PBEsol ΔSCF on r2SCAN+rVV10 geometries run on Ru(0001) (clean surface), surface Ru atom (bonded to 9 Ru, and to Cl of the adsorbate; level with the adsorbate-free surface's top heavy atom; one of 4 alike) beside reacted SiMe2Cl2 (split into C2H6ClSi (on Ru) and Cl (on Ru)), at a coverage of 0.99/nm² (remark: its lab check passed, but had no case like this; other products may be lower) finished: core-level Ru 3d5/2 binding energy (from the Fermi level, calibrated to one measured line) = 279.76 eV, core-level Ru 3d5/2 binding-energy shift (relative to the substrate's own line) = -0.24 eV